DFT results

At the DFT-PBE level, LiAgCl2 in P4/mmm (remark: doubtful: it includes the strain energy of another functional's geometry) shows a ΔH_mix relative to LiCl (Fm3̄m) and AgCl (Fm3̄m) of 30.73 meV/atom.